Computed values

When Au2CaP4 (Fddd, orthorhombic) is calculated with r²SCAN, the number of 5d electrons per gold atom in filled states is 9.6, the occupied Au 5d band center relative to the Fermi level is -4.99 eV, the number of 3p electrons per phosphorus atom in filled states is 3.6 and the occupied P 3p band center relative to the Fermi level is -4.41 eV.
When AuRhTe4 (C2/m, monoclinic) is calculated with r2SCAN+rVV10, the number of 5d electrons per gold atom in filled states is 9.6, the occupied Au 5d band center relative to the Fermi level is -4.85 eV, the number of 4d electrons per rhodium atom in filled states is 8.3, the occupied Rh 4d band center relative to the Fermi level is -2.82 eV, the number of 5s electrons per tellurium atom in filled states is 1.9 and the occupied Te 5s band center relative to the Fermi level is -11.68 eV.
We ran r²SCAN on ThAl2 (Fd-3m) and found that its number of 6d electrons per thorium atom in filled states is 3.0, its occupied Th 6d band center relative to the Fermi level is -2.26 eV, its number of 5f electrons per thorium atom in filled states is 0.5, its occupied Th 5f band center relative to the Fermi level is -1.28 eV, its number of 3p electrons per aluminum atom in filled states is 2.0 and its occupied Al 3p band center relative to the Fermi level is -3.11 eV.
When NNiZr2 (Cmcm, orthorhombic) is calculated with r²SCAN, the number of 4d electrons per zirconium atom in filled states is 2.8, the occupied Zr 4d band center relative to the Fermi level is -2.76 eV, the number of 3d electrons per nickel atom in filled states is 8.8, the occupied Ni 3d band center relative to the Fermi level is -2.00 eV, the number of 2p electrons per nitrogen atom in filled states is 4.1 and the occupied N 2p band center relative to the Fermi level is -4.98 eV.
We ran r2SCAN+rVV10 on InSiTe3 (P-31m, trigonal) and found that its number of 5s electrons per indium atom in filled states is 1.1, its centre of gravity of the occupied In 5s states with respect to the top of the valence band is -5.58 eV, its number of 5p electrons per indium atom in filled states is 1.8, its number of 3p electrons per silicon atom in filled states is 2.6, its number of 5s electrons per tellurium atom in filled states is 1.8 and its centre of gravity of the occupied Te 5s states with respect to the top of the valence band is -10.71 eV.
We ran r2SCAN+rVV10 on Rb3OsCl8 (P63mc) and found that its number of 4p electrons per rubidium atom in filled states is 6.0, its centre of gravity of the occupied Rb 4p states with respect to the top of the valence band is -9.28 eV, its number of 5d electrons per osmium atom in filled states is 5.8, its centre of gravity of the occupied Os 5d states with respect to the top of the valence band is -4.31 eV, its number of 3p electrons per chlorine atom in filled states is 5.5 and its centre of gravity of the occupied Cl 3p states with respect to the top of the valence band is -2.34 eV.
We ran r²SCAN on Ga4La2Sc3 (P21/c, monoclinic) and found that its number of 4s electrons per gallium atom in filled states is 1.2, its occupied Ga 4s band center relative to the Fermi level is -5.97 eV, its number of 4p electrons per gallium atom in filled states is 2.5 and its occupied Ga 4p band center relative to the Fermi level is -1.48 eV.
We ran r²SCAN on Ba2Ag3ZnIn4 (P-4m2) and found that its number of 5s electrons per indium atom in filled states is 1.5, its occupied In 5s band center relative to the Fermi level is -5.33 eV, its number of 5p electrons per indium atom in filled states is 2.6 and its occupied In 5p band center relative to the Fermi level is -2.06 eV.
We ran r²SCAN on lead feldspar (Al2O8PbSi2) (C2/c, monoclinic) and found that its number of 6s electrons per lead atom in filled states is 1.9, its centre of gravity of the occupied Pb 6s states with respect to the top of the valence band is -4.90 eV, its number of 6p electrons per lead atom in filled states is 0.7, its centre of gravity of the occupied Pb 6p states with respect to the top of the valence band is -2.66 eV, its number of 3p electrons per aluminum atom in filled states is 0.7 and its centre of gravity of the occupied Al 3p states with respect to the top of the valence band is -3.51 eV.
When La2MgPd4Sb3 (P-4m2) is calculated with r²SCAN, the number of 5s electrons per antimony atom in filled states is 1.5, the occupied Sb 5s band center relative to the Fermi level is -10.09 eV, the number of 5p electrons per antimony atom in filled states is 3.6 and the occupied Sb 5p band center relative to the Fermi level is -3.43 eV.
When AsCo2NiO6 (R3, rhombohedral) is calculated with r2SCAN+U, the number of 4p electrons per arsenic atom in filled states is 1.1, the centre of gravity of the occupied As 4p states with respect to the top of the valence band is -6.24 eV, the number of 2p electrons per oxygen atom in filled states is 5.1 and the centre of gravity of the occupied O 2p states with respect to the top of the valence band is -3.64 eV.
We ran r²SCAN on Ca3Ni6Pd2Pt (R-3m, rhombohedral) and found that its number of 3d electrons per nickel atom in filled states is 8.9, its occupied Ni 3d band center relative to the Fermi level is -1.63 eV, its number of 4d electrons per palladium atom in filled states is 9.5, its occupied Pd 4d band center relative to the Fermi level is -3.09 eV, its number of 5d electrons per platinum atom in filled states is 9.2 and its occupied Pt 5d band center relative to the Fermi level is -3.57 eV.
When IrPtZr2 (Amm2, orthorhombic) is calculated with r²SCAN, the number of 4d electrons per zirconium atom in filled states is 2.9, the occupied Zr 4d band center relative to the Fermi level is -2.69 eV, the number of 5d electrons per iridium atom in filled states is 8.0, the occupied Ir 5d band center relative to the Fermi level is -2.91 eV, the number of 5d electrons per platinum atom in filled states is 8.9 and the occupied Pt 5d band center relative to the Fermi level is -3.98 eV.
When Rh5RuY6 (Cmmm, orthorhombic) is calculated with r²SCAN, the number of 4d electrons per yttrium atom in filled states is 2.0, the occupied Y 4d band center relative to the Fermi level is -2.37 eV, the number of 4d electrons per ruthenium atom in filled states is 7.5, the occupied Ru 4d band center relative to the Fermi level is -1.67 eV, the number of 4d electrons per rhodium atom in filled states is 8.4 and the occupied Rh 4d band center relative to the Fermi level is -2.39 eV.
When Ni2SnTb2 (Immm, orthorhombic) is calculated with r²SCAN, the number of 5p electrons per tin atom in filled states is 3.2 and the occupied Sn 5p band center relative to the Fermi level is -2.90 eV.
When InOSrY2 (P4/mmm, tetragonal) is calculated with r²SCAN, the number of 2p electrons per oxygen atom in filled states is 5.0 and the occupied O 2p band center relative to the Fermi level is -6.02 eV.